Relaxed structures from a DFT study of As on In's site at the P core of the 90° Shockley partial in InP (F-43m)

They can include metastable forms and reference structures, such as a clean host or a free molecule. Learned potentials proposed many of the starting structures, and made any amorphous part.

The defect in the dipole's cell (AsIn287P288, charge +2, net moment 2 μB), relaxed in r2SCAN:
576
Lattice="20.4103 -20.5032 0.021 22.9027 20.5032 -0.0398 0 0 16.707" pbc="T T T"
In 23.619 -16.657 0.014
P 11.426 -10.672 0.022
P 28.302 -7.257 -0.002
In 8.956 -6.381 0.015
In 30.7 -6.419 0.02
P 30.778 -3.856 0.006
P 37.696 -3.919 -0.001
P 8.865 -3.815 0.016
In 3.968 -2.989 0.01
In 1.123 0.425 0.008
P 36.906 2.934 -0.001
In 17.36 3.901 -0.013
P 31.947 6.306 0.018
P 17.425 6.441 -0.002
P 24.594 6.417 -0.012
In 19.825 7.283 -0.011
In 27.019 7.26 -0.007
In 34.353 7.25 -0.01
P 12.649 9.81 -0.016
P 19.836 9.832 -0.001
P 27.053 9.821 -0.009
In 15.044 10.644 0.029
In 22.235 10.691 -0.013
In 29.474 10.669 0.008
P 22.184 13.248 -0.016
P 29.447 13.237 -0.014
In 17.395 14.037 -0.006
In 24.59 14.099 -0.022
In 19.646 17.494 -0.03
P 3.554 -0.449 0.077
In 8.252 0.429 0.054
In 14.635 0.633 0.14
As 31.898 3.795 0.125
P 15.007 13.189 0.086
In 33.182 -3.088 0.291
P 33.939 -0.62 0.918
In 11.928 0.63 1.629
P 36.013 -0.623 1.749
P 12.739 -3.754 1.94
In 12.665 -6.34 2.034
P 30.037 -0.485 1.986
In 25.359 0.441 1.988
In 40.865 0.445 2.046
P 11.412 3.086 2.027
In 28.133 3.797 2.034
In 6.751 3.904 2.039
In 9.055 7.301 2.028
P 17.641 -17.51 2.097
In 20.049 -16.651 2.101
P 19.921 -14.098 2.096
P 27.083 -14.057 2.07
In 15.051 -13.27 2.103
In 22.325 -13.242 2.094
P 15.044 -10.692 2.094
P 22.289 -10.686 2.087
P 29.448 -10.666 2.075
In 31.855 -9.881 2.084
In 10.211 -9.79 2.114
In 17.47 -9.834 2.095
In 24.686 -9.82 2.088
P 17.518 -7.265 2.096
P 24.72 -7.266 2.082
P 31.844 -7.347 2.09
P 10.225 -7.199 2.103
In 19.945 -6.416 2.088
In 27.119 -6.417 2.082
P 20.089 -3.853 2.089
P 27.221 -3.861 2.069
P 5.231 -3.825 2.108
In 36.518 -3.137 2.104
In 15.25 -2.975 2.052
In 22.514 -2.976 2.075
In 29.616 -3.026 2.088
In 7.648 -2.929 2.139
P 15.829 -0.458 2.107
P 22.916 -0.435 2.052
In 4.807 0.43 2.134
In 18.235 0.439 2.073
P 4.399 2.972 2.075
P 18.479 2.986 2.075
P 25.67 2.985 2.061
In 35.597 3.73 2.088
In 20.885 3.859 2.073
In 13.779 3.977 2.076
P 35.53 6.321 2.075
P 20.996 6.412 2.079
P 28.242 6.369 2.066
P 13.836 6.498 2.081
In 30.687 7.184 2.114
In 16.246 7.281 2.09
In 23.403 7.28 2.077
P 16.245 9.821 2.112
P 23.434 9.838 2.078
P 30.711 9.778 2.082
In 18.638 10.672 2.089
In 25.847 10.692 2.077
P 18.587 13.222 2.092
P 25.815 13.254 2.07
In 20.975 14.088 2.075
In 28.231 14.114 2.076
P 20.845 16.643 2.059
In 23.233 17.508 2.052
P 22.864 20.056 2.056
In 34.226 -6.529 2.222
P 33.098 2.905 2.228
P 7.277 -0.382 2.252
P 34.167 -3.993 2.413
In 32.343 0.439 2.632
P 12.356 -0.463 3.908
In 28.822 0.428 4.026
In 37.097 0.428 4
In 11.617 -2.94 4.094
P 26.432 -0.439 4.121
P 39.578 -0.438 4.063
P 14.923 2.993 4.127
In 39.312 3.834 4.143
In 10.235 3.977 4.137
P 10.252 6.506 4.12
P 24.448 16.648 4.144
In 19.645 17.526 4.136
P 21.242 -17.525 4.188
In 23.636 -16.662 4.19
P 16.29 -14.109 4.185
P 23.513 -14.11 4.183
In 18.708 -13.251 4.183
In 25.9 -13.245 4.176
P 11.423 -10.69 4.195
P 18.683 -10.69 4.178
P 25.856 -10.696 4.174
In 28.248 -9.861 4.168
In 13.838 -9.788 4.174
In 21.095 -9.835 4.176
P 21.141 -7.275 4.171
P 28.248 -7.322 4.172
P 13.862 -7.201 4.153
In 30.658 -6.579 4.184
In 16.31 -6.384 4.177
In 23.545 -6.405 4.168
In 9.024 -6.267 4.194
P 30.637 -4.057 4.16
P 37.708 -3.898 4.206
P 16.422 -3.811 4.18
P 23.681 -3.848 4.161
P 9.056 -3.654 4.2
In 3.948 -2.995 4.186
In 18.892 -2.982 4.17
In 26.087 -2.985 4.155
P 3.581 -0.447 4.191
P 19.314 -0.441 4.199
In 1.163 0.429 4.161
In 14.723 0.439 4.207
In 21.76 0.438 4.159
P 29.353 2.947 4.154
P 22.055 2.987 4.16
P 36.876 2.97 4.166
P 7.869 3.1 4.151
In 17.316 3.857 4.16
In 24.481 3.855 4.151
P 31.888 6.339 4.238
P 17.407 6.406 4.176
P 24.61 6.416 4.157
In 34.318 7.227 4.165
In 12.646 7.319 4.167
In 19.807 7.263 4.167
In 27.038 7.267 4.152
P 12.64 9.85 4.171
P 19.828 9.815 4.173
P 27.078 9.837 4.157
In 15.051 10.631 4.209
In 22.226 10.681 4.167
In 29.505 10.701 4.163
P 22.179 13.238 4.162
P 29.509 13.289 4.154
In 17.397 14.051 4.187
In 24.582 14.091 4.156
In 31.856 3.762 4.31
P 15.027 13.166 4.265
In 8.351 0.588 4.395
In 32.921 -3.108 4.486
P 32.241 -0.616 5.118
In 10.85 0.622 5.637
P 30.164 -0.624 5.944
P 36.126 -0.499 6.142
P 20.098 -3.852 6.247
In 29.58 -3.119 6.235
P 22.924 -0.436 6.246
In 40.834 0.43 6.153
In 25.342 0.46 6.235
P 25.681 3.002 6.241
P 11.422 3.059 6.177
In 28.131 3.847 6.223
In 13.793 3.907 6.2
In 20.88 3.85 6.247
P 13.832 6.446 6.235
In 9.059 7.299 6.224
In 23.404 7.27 6.244
In 25.848 10.676 6.246
P 25.807 13.236 6.241
In 20.977 14.097 6.248
In 28.222 14.089 6.237
P 20.841 16.655 6.228
In 23.23 17.52 6.23
P 22.87 20.07 6.199
P 17.618 -17.522 6.274
In 20.033 -16.665 6.275
P 19.911 -14.108 6.274
P 27.085 -14.061 6.278
In 22.316 -13.252 6.271
In 15.079 -13.234 6.271
P 15.057 -10.666 6.258
P 22.281 -10.694 6.267
P 29.45 -10.665 6.26
In 31.852 -9.858 6.287
In 10.215 -9.787 6.282
In 17.482 -9.823 6.263
In 24.677 -9.828 6.259
P 17.529 -7.26 6.253
P 24.707 -7.275 6.26
P 31.843 -7.322 6.296
P 10.229 -7.197 6.278
In 19.954 -6.412 6.257
In 27.107 -6.443 6.262
In 12.667 -6.333 6.263
P 5.208 -3.857 6.264
P 27.187 -3.891 6.257
P 12.736 -3.742 6.269
In 15.235 -2.955 6.294
In 22.525 -2.978 6.25
In 36.507 -3.045 6.277
In 7.614 -2.944 6.27
In 4.657 0.425 6.322
In 18.135 0.437 6.292
P 4.391 2.978 6.267
P 18.466 2.98 6.252
In 35.641 3.837 6.284
In 6.752 3.897 6.266
P 20.994 6.406 6.253
P 28.229 6.407 6.253
P 35.562 6.397 6.256
In 16.232 7.27 6.264
In 30.662 7.251 6.301
P 16.241 9.812 6.295
P 23.433 9.828 6.251
P 30.701 9.825 6.266
In 18.638 10.66 6.262
P 18.596 13.208 6.265
In 34.235 -6.512 6.366
P 7.043 -0.442 6.352
P 15.666 -0.407 6.394
P 33.216 2.939 6.43
P 34.185 -3.969 6.484
In 33.843 0.465 6.82
P 10.702 -0.426 8.044
In 29.12 0.438 8.188
In 37.366 0.403 8.175
P 25.875 -10.649 8.349
In 28.274 -9.806 8.345
P 13.893 -7.246 8.328
In 16.333 -6.415 8.348
In 23.547 -6.4 8.349
P 16.476 -3.854 8.342
P 23.69 -3.838 8.341
In 18.925 -3 8.344
In 26.098 -2.957 8.338
In 11.287 -2.94 8.271
P 19.345 -0.46 8.334
P 39.757 -0.452 8.286
P 26.626 -0.429 8.253
In 21.757 0.443 8.323
P 7.94 2.989 8.332
P 22.061 2.99 8.333
P 29.384 2.977 8.302
P 14.94 3.139 8.332
In 39.297 3.846 8.331
In 10.28 3.928 8.27
In 17.356 3.903 8.338
In 24.486 3.866 8.329
P 24.595 6.42 8.34
P 10.256 6.463 8.303
In 34.307 7.24 8.346
In 12.652 7.277 8.325
In 19.825 7.286 8.342
In 27.019 7.262 8.344
P 12.648 9.811 8.338
P 27.054 9.823 8.343
In 22.236 10.693 8.34
P 22.185 13.25 8.337
P 29.447 13.243 8.338
In 17.394 14.035 8.349
In 24.591 14.098 8.331
P 24.462 16.655 8.317
In 19.643 17.495 8.324
P 21.231 -17.526 8.365
In 23.621 -16.657 8.369
P 16.287 -14.098 8.364
P 23.517 -14.1 8.36
In 18.707 -13.244 8.362
In 25.893 -13.196 8.35
P 11.417 -10.679 8.376
P 18.678 -10.682 8.357
In 13.844 -9.819 8.352
In 21.093 -9.828 8.354
P 21.137 -7.266 8.35
P 28.303 -7.255 8.352
In 8.956 -6.379 8.368
In 30.701 -6.417 8.373
P 30.78 -3.853 8.36
P 37.694 -3.922 8.355
P 8.865 -3.813 8.37
In 3.969 -2.991 8.363
P 3.554 -0.45 8.431
In 1.123 0.424 8.363
In 8.252 0.429 8.407
P 36.879 2.934 8.355
P 17.425 6.443 8.351
P 31.883 6.352 8.389
P 19.837 9.835 8.353
In 15.042 10.647 8.383
In 29.474 10.676 8.356
P 15.005 13.193 8.441
In 14.633 0.634 8.494
In 31.865 3.772 8.476
In 33.183 -3.074 8.646
P 33.931 -0.603 9.262
In 11.928 0.632 9.983
P 36.006 -0.622 10.101
P 12.739 -3.752 10.293
In 25.377 0.447 10.339
P 17.634 -17.511 10.448
P 19.921 -14.099 10.447
P 27.085 -14.057 10.423
In 22.324 -13.242 10.447
P 15.039 -10.697 10.447
P 22.289 -10.686 10.44
P 29.449 -10.665 10.428
In 31.856 -9.878 10.438
In 17.466 -9.837 10.447
In 24.686 -9.819 10.441
P 17.518 -7.267 10.449
P 24.72 -7.264 10.436
P 31.844 -7.344 10.444
In 19.946 -6.415 10.441
In 27.119 -6.415 10.435
In 12.666 -6.339 10.386
P 20.094 -3.852 10.442
P 27.223 -3.858 10.426
In 15.25 -2.975 10.404
In 22.521 -2.973 10.426
In 29.619 -3.031 10.445
P 30.043 -0.491 10.359
P 22.931 -0.431 10.401
In 18.235 0.439 10.422
In 40.861 0.444 10.4
P 4.401 2.972 10.429
P 18.477 2.987 10.422
P 25.694 2.993 10.408
P 11.411 3.087 10.381
In 35.541 3.715 10.442
In 28.155 3.822 10.417
In 6.752 3.904 10.393
In 20.881 3.861 10.415
In 13.778 3.978 10.429
P 35.511 6.311 10.421
P 20.997 6.414 10.43
P 28.236 6.388 10.429
P 13.836 6.499 10.435
In 9.056 7.302 10.382
In 16.246 7.283 10.443
In 23.403 7.283 10.429
P 23.435 9.84 10.431
P 30.702 9.812 10.447
In 18.638 10.674 10.444
In 25.849 10.693 10.431
P 18.587 13.224 10.448
P 25.816 13.255 10.424
In 20.976 14.089 10.428
In 28.232 14.114 10.431
P 20.843 16.644 10.413
In 23.232 17.508 10.405
P 22.862 20.056 10.41
In 20.044 -16.652 10.453
In 15.035 -13.278 10.452
In 10.212 -9.783 10.467
P 10.226 -7.194 10.456
P 5.231 -3.825 10.462
In 36.513 -3.135 10.458
In 7.649 -2.928 10.493
P 15.828 -0.457 10.459
In 4.808 0.429 10.488
In 30.67 7.232 10.475
P 16.245 9.822 10.465
In 34.224 -6.522 10.577
P 7.278 -0.381 10.606
P 33.023 2.893 10.642
P 34.161 -3.985 10.771
In 32.345 0.422 11.014
P 12.356 -0.463 12.261
In 11.617 -2.94 12.447
P 39.573 -0.437 12.417
In 28.817 0.429 12.391
In 37.089 0.425 12.353
P 21.242 -17.525 12.538
In 23.637 -16.662 12.542
P 16.288 -14.11 12.531
P 23.513 -14.109 12.535
In 18.707 -13.253 12.533
In 25.901 -13.244 12.529
P 11.421 -10.688 12.548
P 18.682 -10.692 12.53
P 25.857 -10.695 12.527
In 28.25 -9.858 12.521
In 13.837 -9.788 12.526
In 21.094 -9.836 12.528
P 21.14 -7.276 12.524
P 28.251 -7.319 12.524
P 13.862 -7.201 12.505
In 30.662 -6.575 12.539
In 16.31 -6.384 12.529
In 23.545 -6.405 12.522
In 9.025 -6.266 12.549
P 30.643 -4.051 12.52
P 16.421 -3.811 12.532
P 23.68 -3.849 12.515
In 3.948 -2.995 12.54
In 18.891 -2.983 12.519
In 26.086 -2.985 12.512
P 3.582 -0.447 12.544
P 19.311 -0.442 12.548
P 26.429 -0.439 12.479
In 1.164 0.429 12.513
In 21.757 0.437 12.504
P 14.923 2.993 12.48
P 22.043 2.986 12.5
P 29.331 2.951 12.539
P 36.855 2.969 12.508
P 7.87 3.1 12.505
In 39.299 3.833 12.488
In 17.316 3.856 12.511
In 24.464 3.857 12.484
In 10.236 3.977 12.492
P 17.407 6.406 12.528
P 24.606 6.417 12.51
P 10.253 6.506 12.473
In 34.315 7.23 12.513
In 12.647 7.319 12.52
In 19.808 7.262 12.519
In 27.032 7.273 12.518
P 19.829 9.814 12.526
P 27.076 9.841 12.516
P 12.64 9.85 12.525
In 22.227 10.681 12.52
In 29.501 10.71 12.532
P 22.179 13.237 12.515
P 29.508 13.296 12.515
In 17.396 14.056 12.542
In 24.583 14.091 12.51
P 24.448 16.647 12.497
In 19.642 17.527 12.489
P 37.703 -3.892 12.562
P 9.056 -3.653 12.554
In 14.723 0.439 12.559
P 31.881 6.356 12.589
In 15.052 10.631 12.561
P 15.028 13.167 12.616
In 8.352 0.588 12.749
In 31.818 3.787 12.723
In 32.925 -3.096 12.854
P 32.239 -0.6 13.51
In 10.85 0.621 13.991
P 30.152 -0.621 14.308
P 36.103 -0.482 14.497
In 40.835 0.43 14.504
P 11.424 3.058 14.531
P 17.616 -17.521 14.617
In 20.032 -16.665 14.623
P 19.911 -14.108 14.624
P 27.085 -14.061 14.632
In 22.316 -13.253 14.623
In 15.094 -13.226 14.62
P 15.06 -10.661 14.61
P 22.281 -10.695 14.619
P 29.45 -10.664 14.613
In 31.852 -9.859 14.64
In 10.214 -9.79 14.636
In 17.485 -9.821 14.616
In 24.677 -9.829 14.612
P 17.528 -7.259 14.606
P 24.706 -7.277 14.613
P 10.228 -7.199 14.632
In 19.952 -6.413 14.609
In 27.107 -6.446 14.614
In 12.667 -6.334 14.616
P 5.208 -3.855 14.62
P 20.091 -3.854 14.599
P 27.183 -3.895 14.613
P 12.735 -3.742 14.622
In 29.575 -3.116 14.592
In 15.235 -2.955 14.646
In 22.516 -2.983 14.601
In 36.505 -3.032 14.633
In 7.614 -2.944 14.624
P 22.905 -0.442 14.596
In 18.134 0.436 14.643
In 25.318 0.453 14.587
P 4.39 2.978 14.62
P 18.464 2.979 14.603
P 25.62 2.996 14.582
In 20.878 3.848 14.596
In 28.058 3.83 14.59
In 6.751 3.897 14.62
In 13.796 3.906 14.554
In 35.675 3.855 14.648
P 13.833 6.446 14.589
P 20.993 6.404 14.606
P 28.224 6.395 14.612
P 35.578 6.409 14.598
In 9.059 7.299 14.577
In 16.233 7.268 14.617
In 23.402 7.267 14.6
P 16.242 9.81 14.648
P 23.432 9.826 14.606
P 30.702 9.813 14.63
In 18.638 10.659 14.615
In 25.845 10.677 14.604
P 18.596 13.208 14.618
P 25.805 13.238 14.597
In 20.977 14.096 14.601
In 28.22 14.091 14.596
P 20.841 16.654 14.58
In 23.23 17.52 14.583
P 22.87 20.07 14.552
P 31.844 -7.322 14.651
In 34.237 -6.517 14.719
P 7.044 -0.442 14.705
P 15.665 -0.408 14.746
In 4.657 0.425 14.675
In 30.661 7.232 14.656
P 34.191 -3.974 14.84
P 33.217 3.012 14.875
In 33.824 0.494 15.225
P 10.701 -0.427 16.398
In 29.049 0.432 16.536
In 37.371 0.397 16.523
In 11.287 -2.941 16.625
P 26.578 -0.457 16.608
P 39.761 -0.453 16.638
P 29.3 2.942 16.622
In 10.28 3.927 16.623
P 21.228 -17.525 16.715
P 16.293 -14.096 16.717
P 23.515 -14.1 16.713
In 18.711 -13.243 16.716
In 25.892 -13.197 16.703
P 18.679 -10.682 16.71
P 25.874 -10.65 16.703
In 13.851 -9.812 16.706
In 21.092 -9.831 16.708
In 28.273 -9.808 16.698
P 21.132 -7.271 16.704
P 13.895 -7.241 16.682
In 16.334 -6.413 16.701
In 23.54 -6.409 16.702
P 16.474 -3.852 16.696
P 23.67 -3.85 16.695
In 18.922 -3 16.697
In 26.074 -2.978 16.693
P 19.338 -0.461 16.689
In 21.749 0.441 16.677
P 7.94 2.989 16.685
P 22.045 2.987 16.689
P 14.944 3.138 16.687
In 39.318 3.849 16.682
In 24.467 3.862 16.688
P 10.255 6.463 16.657
In 12.652 7.276 16.678
P 24.461 16.656 16.67
